First-principles data

We ran PBEsol on C2 Hf1 Si1 [Pmm2, #25] and found that its mean density of states in a window of roughly ±0.2 eV centred on EF is 0.374 states/eV per atom and its Fermi velocity averaged over the Fermi surface is 5.920 10⁵ m/s.
When Cl6 Cs1 In1 Pb1 [P312, #149] ((0001) biaxial strain, ε = +0.75%) is calculated with HSE06, the lattice parameter a is 7.266 angstrom, the cell parameter along the c axis is 7.448 angstrom, the mass per unit volume is 3.256 g/cm^3, the average nearest-neighbor distance is 2.693 angstrom, the shortest bond length from Cl to its first coordination sphere is 2.541 angstrom and the longest Cl–X distance (X = first-shell neighbor) is 2.541 angstrom.
When As1 Bi1 Ga1 La1 [C2221, #20] (under 1.5 GPa) is calculated with r²SCAN, the atomic volume is 26.1 Å³/atom.
We ran WC on Nb6GaSn [Pm-3] (on the lattice of Nb6GaGe) and found that its mean density of states in a window of roughly ±0.2 eV centred on EF is 1.434 states/eV per atom.
We ran N12 on In3AlGa2P3Sb3 [P31c] and found that its atomic volume is 26.7 Å³/atom.
When SrIr2O6 [P-31m] (+2.25% uniaxial strain along [0001]) is calculated with MACE-MPA-0 (machine-learned potential), the atomic volume is 14.8 Å³/atom.
We ran PBEsol on Ag1 Au1 In8 [C222, #21] (remark: doubtful) and found that its mean density of states in a window of roughly ±0.2 eV centred on EF is 0.382 states/eV per atom.
We ran PET-OMat-S (machine-learned potential) on Co3 Mn1 [P-6m2, #187] and found that its K0 is 72 GPa.
When GaCoF6 [R-3] (-1.5% uniaxial strain along [0001]) is calculated with r²SCAN, the lattice parameter a is 4.960 angstrom, the cell parameter along the c axis is 13.03 angstrom, the mass per unit volume is 4.355 g/cm^3, the average nearest-neighbor distance is 1.897 angstrom, the shortest bond length from Ga to its first coordination sphere is 1.895 angstrom and the longest Ga–X distance (X = first-shell neighbor) is 1.895 angstrom.
When Ag1 Hf3 Mn2 [P4/mmm, #123] (under 5 GPa) is calculated with HSE06, the computed VBM–CBM gap is 0.00 eV.
When Ba2 Cd1 Zn7 [P-4m2, #115] (+2% axial strain in the [110] direction) is calculated with SevenNet-0 (machine-learned potential), the E(ε) − E(0) is 0.459 meV per atom and the uniaxial stress (tension positive) is 0.318 GPa.
We ran PBEsol on VMnFeIn [F-43m] (remark: doubtful) and found that its mean density of states in a window of roughly ±0.2 eV centred on EF is 0.723 states/eV per atom, its Fermi velocity averaged over the Fermi surface is 1.788 10⁵ m/s, its spin polarization P close to the Fermi level is -81.46 %, its arithmetic mean of the Voigt and Reuss shear moduli is 83.65 GPa, its modulus of elasticity (Hill average) is 219.8 GPa and its stiffness matrix element C11 is 286.9 GPa.